Computed values

Q: What does HSE06 (relaxed in HSE06) give for one N atom replacing one O atom in amorphous In-Ga-Zn oxide (In:Ga:Zn atomic ratio 2:3:1) (remark: a learned potential made the glass; not checked against measurements, and a related check on crystals missed)?
A: The standard deviation over sites of the effective correlation energy U is 0.61 eV.

Q: What does DD-PBE0 give for one N atom replacing one O atom in amorphous In-Ga-Zn oxide (In:Ga:Zn atomic ratio 2:1:3) (remark: a learned potential made the glass; not checked against measurements, and a related check on crystals missed; a single hole may be bound too weakly)?
A: The standard deviation over sites of the effective correlation energy U is 0.33 eV.

Q: What does HSE06 (relaxed in HSE06) give for one N atom replacing one O atom in amorphous In-Ga-Zn oxide (In:Ga:Zn atomic ratio 4:2:3) (remark: a learned potential made the glass; not checked against measurements, and a related check on crystals missed)?
A: The standard deviation over sites of the effective correlation energy U is 0.49 eV.

Q: What does HSE06 (relaxed in HSE06) give for O at an interstitial site in amorphous In-Ga-Zn oxide (In:Ga:Zn = 3:1:2 at. ratio) (remark: a learned potential made the glass; not checked against measurements, and a related check on crystals missed)?
A: The standard deviation over sites of the effective correlation energy U is 0.44 eV.